Q: What does PBEsol (partly with r²SCAN force constants) + T-matrix and Boltzmann transport give for a substitutional Pd impurity at the C site in β-SiC (defect charge +2, concentration 1e20 cm⁻³, carrier-phonon scattering not included) (remark: the same calculation in r2SCAN missed its lab check on dopants that give free carriers; the defect's scattering is probably a little low; may not be converged in the phonon mesh; from a small supercell, whose images affect the defect strongly)?
A: The κ_lat at 300 K with the defect modeled as a pure force-constant perturbation is 238 W/m·K.